Simulation summary

- tetragonal Ru2IrSi3 [No. 123], (101) slab, 5.6 Å film: HSEsol (remark: doubtful) D(E) averaged from about 0.2 eV below to about 0.2 eV above EF 0.273 states/eV per atom
- monoclinic BaSr2Zn [No. 12]: DFT-HSE06 D(E) averaged from about 0.4 eV below to about 0.4 eV above EF 0.873 states/eV per atom
- RhCo2 [Fd-3m], neutral Co vacancy, 24-atom cell: DFT-PBEsol D(E) averaged from about 0.4 eV below to about 0.4 eV above EF 1.146 states/eV per atom, electron spin polarization in an energy window around EF -58.44 %, total spin magnetic moment of the cell 35.27 Bohr magnetons, largest atomic spin magnetic moment 1.940 Bohr magnetons
- tetragonal HfZn8 [No. 139], neutral interstitial H atom, 27-atom cell, Hf-rich: DFT-PBEsol formation energy 0.1 eV
- trigonal LiSrCrF6 [No. 149], neutral native Sr interstitial, 27-atom cell, from the pure elements: DFT-HSE06 (remark: doubtful: it includes the strain energy of another functional's geometry) formation energy -0.8 eV
- monoclinic Sb2AsS2 [No. 12]: GW (G0W0@r2SCAN) calculated largest spacing between adjacent energy levels near the Fermi level 0.675 eV, calculated highest occupied to lowest unoccupied eigenvalue gap 0.675 eV
- rhombohedral CaCuF6 [No. 148], neutral vacant Cu site, 32-atom cell, from the pure elements: PET-OMat-S (machine-learned potential) formation energy 8.7 eV
- Rb5Co2O4 [P-1], Ir substituting for Co (3-fold site), 1 in 8: DFT-PBEsol ΔE_sub 1.5 eV
- tetragonal ordered Ba0.5Sr0.5WO4 [No. 119]: DFT-PBEsol ΔEf -2.7 eV/atom
- monoclinic SrAl [No. 12]: PET-OMat-S (machine-learned potential) volume 37 Å3/atom
- tetragonal MgPdAu6 [No. 139], (100) slab, 4.0 Å film: DFT-PBEsol vacuum work function 5.0 eV
- orthorhombic TiNb2Al9 [No. 69], neutral interstitial O atom, 36-atom cell: DFT-PBEsol D(E) averaged from about 0.4 eV below to about 0.4 eV above EF 0.318 states/eV per atom